Q: What does r²SCAN Berry phase and orbital centroids give for hBN with C on B(-1,0) B(1,1) N(-1,-1) N(0,0) at (−1, −1)% strain?
A: The Stark dipole Δμ is 5.37 D.